1. hexagonal GaN, Fe_i, S = 3/2 center, net charge +1, symmetry ~C3v: DD-PBE0 on HSE06 geometries net spin on all the Fe atoms 2.75 electrons, net spin on all the Ga atoms 0.03 electrons, net spin on all the N atoms 0.23 electrons